Simulation summary

band alignment (HSE06, as a correction to r²SCAN+rVV10) gives ordered BeTe0.25Se0.75(11-20) surface in R3m (against: water) a CBM energy above the H⁺/H₂ level at pH 7 (HSE06) of 1.31 eV, a VBM offset below the O₂/H₂O redox level at pH 7 (HSE06) of 0.04 eV and a lower of the HSE06 driving forces for hydrogen and oxygen evolution at pH 7 of 0.04 eV.

band alignment (HSE06, as a correction to r²SCAN+rVV10) gives double perovskite Ba2CdTeO6(110) surface (against: water) a CBM energy above the H⁺/H₂ level at pH 7 (HSE06) of -0.10 eV, a VBM offset below the O₂/H₂O redox level at pH 7 (HSE06) of 1.84 eV and a lower of the HSE06 driving forces for hydrogen and oxygen evolution at pH 7 of -0.10 eV.